| Crystal | System | Functional | Shortest nonbonded N···Ge distance between adsorbate N and surface Ge [Å] | Largest N-H bond length change upon adsorption [Å] |
|---|---|---|---|---|
| NH3 on mono-H-terminated Ge(100)-(2×1), both dimer atoms carrying one H each | coverage 0.78 per nm², intact | r2SCAN+rVV10 | 3.42 | 0.001 |